| Formula | Symmetry | Case | Theory | Remark | Specific surface energy [J/m^2] |
|---|---|---|---|---|---|
| tetragonal inverse spinel SnMg2O4 | - | (210) surface | r2SCAN+rVV10 | - | 1.74 |
| monoclinic Be4ZnSe5 | P2_1 | (10-1) surface | r2SCAN+rVV10 | - | 0.63 |
| tetragonal Ga4Au3K | P4/mmm | (001) surface | r2SCAN | - | 0.48 |
| trigonal In2La5K2Te6 | P-3m1 | (10-15) surface | r2SCAN+rVV10 | - | 0.55 |
| trigonal CrLaTeO6 | P-31c | (10-10) surface | r2SCAN | - | 1.29 |
| tetragonal InTlTe2 | I4/mcm | (310) surface | r2SCAN | - | 0.24 |
| tetragonal AgI | P4/nmm | (113) surface | r2SCAN+rVV10 | perhaps lowered by a distortion | 0.26 |
| LiNbO3-type SnZnO3 | - | (11-20) surface | r2SCAN | - | 1.57 |
| orthorhombic MoC | Immm | (001) surface | r2SCAN | - | 2.38 |
| rhombohedral MoTiC2 | R3m | (01-15) surface | r2SCAN | - | 2.85 |
| orthorhombic Ag3Pd24Ca5 | Cmm2 | (110) surface | r2SCAN | - | 1.35 |
| BiInSe3 | R3m | (0001) surface | r2SCAN | - | 0.05 |
| orthorhombic Au2Cu6Pd4Y | Immm | (100) surface | r2SCAN | - | 1.52 |
| tetragonal AlOs4TaTiSc | P4/mmm | (113) surface | PBEsol | - | 3.09 |
| orthorhombic Pd5Fe4Lu6 | Cmmm | (010) surface | r2SCAN | - | 1.37 |
| tetragonal Pt2Pd3Ni | P4/mmm | (203) surface | r2SCAN | - | 1.88 |